Simulation summary

crystal & system & theory & remark & C_Q(¹⁷O) [MHz] & asymmetry parameter η of the electric field gradient tensor \\
\hline
a-In–Ga–Zn–O with cation ratio In:Ga:Zn = 1:1:4 & O atom (bonded to 1 In, 1 Ga and 2 Zn; 3.50 Å from the defect) at an O vacancy with one H 3.6 Å away (charge -1; as H on metal; the missing O was bonded to 2 In and 2 Zn; the metals nearest to the vacant site are In at 1.8 Å, In at 2.1 Å, Zn at 2.3 Å, Zn at 2.4 Å and In at 3.5 Å) & r2SCAN & such values missed their lab check; a learned potential made the glass; it may ionize in a larger cell; metals trap two of the electrons, and in HSE06 such forms are almost never as stable as charge +1 & 2.62 & 0.69 \\